{"compound": "Ge(100)-(2×1), with one F on each dimer atom", "system": "etch step (*Ge)2(*GeF)GeF + H2O(g) → (*Ge)2(*GeF)Ge(OH) + HF(g) (H2O replacing F), 1.28 nm² cell", "method": "transition-state theory on r2SCAN+rVV10", "remark": "this method missed its lab check on barriers; the products lie above the transition state", "common logarithm of the rate in s⁻¹ per empty site for crossing the barrier from the gas at 1 Torr and 250 °C": 2.2, "common logarithm of the rate in s⁻¹ per empty site for crossing the barrier from the gas at 1 Torr and 600 °C": 2.1, "base-10 logarithm of the first-order rate constant in s⁻¹ for reaction of the adsorbed reactant at 25 °C": 0.9, "base-10 logarithm of the first-order rate constant in s⁻¹ for reaction of the adsorbed reactant at 250 °C": 5.6, "base-10 logarithm of the first-order rate constant in s⁻¹ for reaction of the adsorbed reactant at 600 °C": 8.0}
{"compound": "fluorinated w-ZnO(10-10) (11.9 F/nm²)", "system": "ligand transfer F* + CH3OH → OCH3* + HF, which hands OCH3 to a top Zn atom (originally bonded to 4 F and 1 O), 1.34 nm² cell", "method": "transition-state theory on r2SCAN+rVV10", "remark": "this method missed its lab check on barriers; a higher saddle may lie on the way; the products lie above the transition state; the surface is metastable, as it has a lower form", "log10 of the pseudo-first-order rate constant in s⁻¹ per free site, from the gas at 1 Torr and 350 °C": 4.8, "log10 of the first-order rate constant in s⁻¹ for reaction of the adsorbed reactant at 150 °C": 6.6, "log10 of the first-order rate constant in s⁻¹ for reaction of the adsorbed reactant at 250 °C": 8.0, "log10 of the first-order rate constant in s⁻¹ for reaction of the adsorbed reactant at 350 °C": 8.9}
{"compound": "α-cristobalite SiO2(101) at a hydroxyl coverage of 4.9 nm⁻² (one OH per silanol Si)", "system": "reaction O-SiHCl(OH)* + H2O → O-SiH(OH)2* + HCl (co-reactant's ligand exchange; following O-H* + SiHCl3 → O-SiHCl2* + HCl and then O-SiHCl2* + H2O → O-SiHCl(OH)* + HCl; the grafted Si is bonded to one O of the surface), 1.63 nm² cell", "method": "transition-state theory on HSE06-D3(BJ)//r2SCAN+rVV10 with a ωB97M-V cluster correction", "remark": "r2SCAN+rVV10 missed its lab check on barriers; a higher saddle may lie on the way", "log_10 r for barrier crossing from the gas phase (r in s⁻¹ per unoccupied site, p = 1 Torr, T = 100 °C)": -3.8, "log_10 r for barrier crossing from the gas phase (r in s⁻¹ per unoccupied site, p = 1 Torr, T = 200 °C)": -2.8, "log_10 r for barrier crossing from the gas phase (r in s⁻¹ per unoccupied site, p = 1 Torr, T = 300 °C)": -2.1, "log_10 r for barrier crossing from the gas phase (r in s⁻¹ per unoccupied site, p = 1 Torr, T = 400 °C)": -1.6, "log10 of the first-order rate constant in s⁻¹ for barrier crossing from the adsorbed state at 100 °C": -2.1, "log10 of the first-order rate constant in s⁻¹ for barrier crossing from the adsorbed state at 200 °C": 0.8}
{"compound": "β-Si3N4(0001) with 6.0 NH2 and 6.0 NH per nm²", "system": "reaction N-AlMe(OiPr)* + N2H4 → N-Al(OiPr)(NHNH2)* + CH4 (co-reactant's ligand exchange; following N-H* + AlMe2(OiPr) → N-AlMe(OiPr)* + CH4; the grafted Al is bonded to one N and two NH2 of the surface), 1.50 nm² cell", "method": "transition-state theory on HSE06-D3(BJ)//r2SCAN+rVV10", "remark": "r2SCAN+rVV10 missed its lab check on barriers; a lower path may exist", "log_10 r for barrier crossing from the gas phase (r in s⁻¹ per unoccupied site, p = 1 Torr, T = 100 °C)": -6.6, "log_10 r for barrier crossing from the gas phase (r in s⁻¹ per unoccupied site, p = 1 Torr, T = 200 °C)": -4.6, "log_10 r for barrier crossing from the gas phase (r in s⁻¹ per unoccupied site, p = 1 Torr, T = 300 °C)": -3.2, "log_10 r for barrier crossing from the gas phase (r in s⁻¹ per unoccupied site, p = 1 Torr, T = 400 °C)": -2.2}
{"compound": "bare NiO(100)", "system": "etch step CH2F2(g) → CH2F (on 1 Ni and 1 O) + F (on 1 Ni) (CH2F2 breaking its C-F bond), 1.38 nm² cell", "method": "transition-state theory on r2SCAN+rVV10", "remark": "not checked against measurements; a lower path may exist; no Hubbard U", "log10 of the pseudo-first-order rate constant in s⁻¹ per free site, from the gas at 1 Torr and 25 °C": -27.0, "log10 of the pseudo-first-order rate constant in s⁻¹ per free site, from the gas at 1 Torr and 250 °C": -14.6, "log10 of the pseudo-first-order rate constant in s⁻¹ per free site, from the gas at 1 Torr and 600 °C": -7.7, "log10 of the first-order rate constant in s⁻¹ for reaction of the adsorbed reactant at 25 °C": -23.7, "log10 of the first-order rate constant in s⁻¹ for reaction of the adsorbed reactant at 250 °C": -8.0, "log10 of the first-order rate constant in s⁻¹ for reaction of the adsorbed reactant at 600 °C": 0.4}
{"compound": "Si(100)(2×1) with two Cl atoms per dimer (one on each Si)", "system": "etch step Cl2(g) → Cl (on the site's neighbour Si) + Cl (on the site's own Si), with the surface's Si-Si parted (the first reaction of Cl2 near the Si-Si back bond of (*O)(*Si)(*SiCl)SiCl; O inserted in one of its back bonds), 1.18 nm² cell", "method": "transition-state theory on RPBE//r2SCAN+rVV10", "remark": "r2SCAN+rVV10 missed its lab check on barriers; another bond may react more easily", "common logarithm of the rate in s⁻¹ per empty site for crossing the barrier from the gas at 1 Torr and 25 °C": -18.1, "common logarithm of the rate in s⁻¹ per empty site for crossing the barrier from the gas at 1 Torr and 250 °C": -9.2, "common logarithm of the rate in s⁻¹ per empty site for crossing the barrier from the gas at 1 Torr and 600 °C": -4.4}
{"compound": "adsorbate-free Si0.5Ge0.5(100)-p(2×2) (buckled dimers)", "system": "etch step CH2F2(g) → CH2F (on 1 Ge) + F (on 1 Si) (CH2F2 breaking its C-F bond), 1.22 nm² cell", "method": "transition-state theory on RPBE//r2SCAN+rVV10", "remark": "not checked against measurements; one random arrangement of the alloy", "common logarithm of the rate in s⁻¹ per empty site for crossing the barrier from the gas at 1 Torr and 25 °C": -10.6, "common logarithm of the rate in s⁻¹ per empty site for crossing the barrier from the gas at 1 Torr and 250 °C": -5.4, "common logarithm of the rate in s⁻¹ per empty site for crossing the barrier from the gas at 1 Torr and 600 °C": -2.3}
{"compound": "clean GaAs(110) surface", "system": "reaction Sb(CH3)3(g) → Sb(CH3)2* + CH3* (dissociative adsorption; Sb(CH3)2 goes to the As atom and CH3 to the Ga atom) at two bonded surface atoms (bare Ga and bare As), 1.35 nm² cell", "method": "transition-state theory on RPBE//r2SCAN+rVV10", "remark": "r2SCAN+rVV10 missed its lab check on barriers; a higher saddle may lie on the way", "lg(r/s⁻¹) per free surface site, gas → TS, 1 Torr, 400 °C": -12.0, "lg(r/s⁻¹) per free surface site, gas → TS, 1 Torr, 550 °C": -9.7, "lg(r/s⁻¹) per free surface site, gas → TS, 1 Torr, 700 °C": -8.0}
{"compound": "H-saturated diamond(100)-(2×1) dimer rows, one H per dimer atom", "system": "etch step (*C)2(*CH)CH + H(g) → (*C)2CH2 + *CH• (H• breaking the C-C dimer bond), 1.01 nm² cell", "method": "transition-state theory on rev-vdW-DF2//r2SCAN+rVV10", "remark": "r2SCAN+rVV10 missed its lab check on barriers; semilocal DFT tends to lower or remove radicals' barriers", "log10 of the pseudo-first-order rate constant in s⁻¹ per free site, from the gas at 1 Torr and 25 °C": -16.6, "log10 of the pseudo-first-order rate constant in s⁻¹ per free site, from the gas at 1 Torr and 250 °C": -7.2, "log10 of the pseudo-first-order rate constant in s⁻¹ per free site, from the gas at 1 Torr and 600 °C": -2.1, "log10 of the first-order rate constant in s⁻¹ for reaction of the adsorbed reactant at 25 °C": -11.9}
{"compound": "clean Au(111)", "system": "etch step CF4(g) → CF3 (on 1 Au) + F (on 3 Au) (CF4 breaking its C-F bond), 1.16 nm² cell", "method": "transition-state theory on rev-vdW-DF2//r2SCAN+rVV10", "remark": "not checked against measurements", "log10 of the pseudo-first-order rate constant in s⁻¹ per free site, from the gas at 1 Torr and 25 °C": -38.0, "log10 of the pseudo-first-order rate constant in s⁻¹ per free site, from the gas at 1 Torr and 250 °C": -19.6, "log10 of the pseudo-first-order rate constant in s⁻¹ per free site, from the gas at 1 Torr and 600 °C": -9.5, "log10 of the first-order rate constant in s⁻¹ for reaction of the adsorbed reactant at 25 °C": -29.9}
{"compound": "bare anatase TiO2(001)", "system": "etch step CCl4(g) → CCl3 (near the surface, with no covalent bond to it) + Cl (on 1 Ti), with the surface's Ti-O and Ti-O parted, where the CCl3 is held as a cation (CCl4 breaking its C-Cl bond), 1.28 nm² cell", "method": "transition-state theory on rev-vdW-DF2//r2SCAN+rVV10", "remark": "not checked against measurements; the saddle may be that of another motion; the surface is metastable, as it has a lower form", "log10 of the pseudo-first-order rate constant in s⁻¹ per free site, from the gas at 1 Torr and 25 °C": -5.7, "log10 of the pseudo-first-order rate constant in s⁻¹ per free site, from the gas at 1 Torr and 250 °C": -2.3, "log10 of the pseudo-first-order rate constant in s⁻¹ per free site, from the gas at 1 Torr and 600 °C": -0.4, "log10 of the first-order rate constant in s⁻¹ for reaction of the adsorbed reactant at 25 °C": -1.7, "log10 of the first-order rate constant in s⁻¹ for reaction of the adsorbed reactant at 250 °C": 4.6, "log10 of the first-order rate constant in s⁻¹ for reaction of the adsorbed reactant at 600 °C": 8.0}
{"compound": "LiF(100)", "system": "ligand transfer F* + CH3COCl → Cl* + CH3COF, which hands Cl to a top Li atom (originally bonded to 5 F), 1.18 nm² cell", "method": "transition-state theory on ωB97M-V//r2SCAN+rVV10", "remark": "r2SCAN+rVV10 missed its lab check on barriers; a lower path may exist; the saddle may be that of another motion", "log10 of the pseudo-first-order rate constant in s⁻¹ per free site, from the gas at 1 Torr and 150 °C": -10.7, "log10 of the pseudo-first-order rate constant in s⁻¹ per free site, from the gas at 1 Torr and 250 °C": -8.5, "log10 of the pseudo-first-order rate constant in s⁻¹ per free site, from the gas at 1 Torr and 350 °C": -6.9, "log10 of the first-order rate constant in s⁻¹ for reaction of the adsorbed reactant at 150 °C": -3.3, "log10 of the first-order rate constant in s⁻¹ for reaction of the adsorbed reactant at 250 °C": -0.4, "log10 of the first-order rate constant in s⁻¹ for reaction of the adsorbed reactant at 350 °C": 1.6}
{"compound": "clean InAs(110) surface", "system": "reaction Sb(CH3)3(g) → Sb(CH3)2* + CH3* (dissociative adsorption; Sb(CH3)2 goes to the As atom and CH3 to the In atom) at two bonded surface atoms (bare In and bare As), 1.57 nm² cell", "method": "transition-state theory on RPBE//r2SCAN+rVV10", "remark": "r2SCAN+rVV10 missed its lab check on barriers; a higher saddle may lie on the way", "lg(r/s⁻¹) per free surface site, gas → TS, 1 Torr, 400 °C": -12.9, "lg(r/s⁻¹) per free surface site, gas → TS, 1 Torr, 550 °C": -10.3, "lg(r/s⁻¹) per free surface site, gas → TS, 1 Torr, 700 °C": -8.6}
{"compound": "InN(0001):H", "system": "reaction SiH2Cl2(g) + H* → SiH2Cl* + HCl(g) (exchange with a surface group; the molecule's Cl atom bonds to the surface group's H atom, and the rest of the molecule stays on the surface) at a surface In atom, H on three top atoms in four, 1.30 nm² cell", "method": "transition-state theory on HSE06-D3(BJ)//r2SCAN+rVV10", "remark": "not checked against measurements; other bonds change too; the products lie above the transition state", "lg(r/s⁻¹) per free surface site, gas → TS, 1 Torr, 400 °C": 1.8, "lg(r/s⁻¹) per free surface site, gas → TS, 1 Torr, 550 °C": 1.9, "lg(r/s⁻¹) per free surface site, gas → TS, 1 Torr, 700 °C": 1.9}
{"compound": "fluorinated α-Al2O3(0001), with 10.2 F per nm²", "system": "ligand transfer F* + SiCl(CH3)3 → Cl* + SiF(CH3)3, which hands Cl to a top Al atom (originally bonded to 2 O and 2 F), 1.37 nm² cell", "method": "transition-state theory on RPBE//r2SCAN+rVV10", "remark": "r2SCAN+rVV10 missed its lab check on barriers; the starting site has a lower form", "log10 of the pseudo-first-order rate constant in s⁻¹ per free site, from the gas at 1 Torr and 150 °C": -8.2, "log10 of the pseudo-first-order rate constant in s⁻¹ per free site, from the gas at 1 Torr and 250 °C": -6.5, "log10 of the pseudo-first-order rate constant in s⁻¹ per free site, from the gas at 1 Torr and 350 °C": -5.4}
{"compound": "α-AlF3(01-12) at its fivefold site", "system": "ligand transfer F* + SiBr4 → Br* + SiFBr3, which hands Br to a top Al atom (originally bonded to 5 F), 1.92 nm² cell", "method": "transition-state theory on ωB97M-V//r2SCAN+rVV10", "remark": "r2SCAN+rVV10 missed its lab check on barriers; the products lie above the transition state", "log10 of the pseudo-first-order rate constant in s⁻¹ per free site, from the gas at 1 Torr and 250 °C": 4.3, "log10 of the pseudo-first-order rate constant in s⁻¹ per free site, from the gas at 1 Torr and 350 °C": 3.6, "log10 of the first-order rate constant in s⁻¹ for reaction of the adsorbed reactant at 150 °C": 10.8, "log10 of the first-order rate constant in s⁻¹ for reaction of the adsorbed reactant at 250 °C": 11.2, "log10 of the first-order rate constant in s⁻¹ for reaction of the adsorbed reactant at 350 °C": 11.4}